Calculated properties

PBEsol on HSE06 geometries gives the O–S complex (O_As–S_As) in cubic GaAs (charge +1, spin 1/2, about Cs symmetry, nucleus: As with 4 Ga at 2.43 to 2.46 Å, 6.19 Å from the atom with the most spin) (remark: this charge is never the stable one; the isotropic part lacks core polarization; in a test radical the isotropic part was over 25% off the all-electron value) a ⁷⁵As isotropic hfcc of 15.1 MHz and an axial hyperfine interaction parameter b for ⁷⁵As (where A∥ = a + 2b) of 4.70 MHz.